Simulation summary

rev-vdW-DF2 gives MoReS3Se (P3m1, no. 156) a lattice constant a of 3.237 Å, a lattice constant c of 12.25 Å, a density of 6.833 g/cm³, a mean distance to the nearest neighbour of 2.428 Å, a shortest distance from Se to its first shell of neighbours of 2.537 Å and a longest distance from Se to its first shell of neighbours of 2.537 Å.